crystal	symmetry	method	colour CIELAB (L*)	colour CIELAB (a*)	colour CIELAB (b*)	colour CIELAB (C*)
Sc₂GeSb	Cmcm, orthorhombic	DFT (r2SCAN)	74	-2	1	3
intermetallic ErNiAl₂	Cmcm, orthorhombic	DFT (r2SCAN)	78	1	1	1
intermetallic Mn₃NiAl₄	P4/mmm, tetragonal	DFT (r2SCAN)	76	1	4	4
lanthanum copper gallium germanide (LaCu₂GaGe)	P4/nmm, tetragonal	DFT (r2SCAN)	74	1	3	3
PdPt3B2	Pm	DFT (r2SCAN)	75	-1	2	2
UIn3	Pm-3m	DFT (r2SCAN)	85	-1	3	3
strontium nickel silicide (SrNiSi)	Pnma, orthorhombic	DFT (r2SCAN)	72	-1	7	7
intermetallic CaIrIn	Pnma, orthorhombic	DFT (r2SCAN)	81	-2	0.00	2
ordered Nb₃In₀.₇₅Ga₀.₂₅	Pmmm, orthorhombic	DFT (r2SCAN)	80	3	2	4
Pt5AgAs	P4/mmm	DFT (r2SCAN)	85	0.00	7	7
intermetallic Ir₂CuZn	C2/m, monoclinic	DFT (r2SCAN)	83	1	2	3
Hf3Ni2RhAl3	P-62m	DFT (r2SCAN)	80	-1	2	2
intermetallic V₂CrFe	P4/mmm, tetragonal	DFT (r2SCAN)	79	0.00	-1	1
intermetallic NiAuZn₂	I4/mmm, tetragonal	DFT (r2SCAN)	76	7	-4	8
intermetallic Y₂Cu₇Zn₃	P2/m, monoclinic	DFT (r2SCAN)	86	2	21	21
intermetallic BaNi₂Zn₃	Cmcm, orthorhombic	DFT (r2SCAN)	78	3	9	9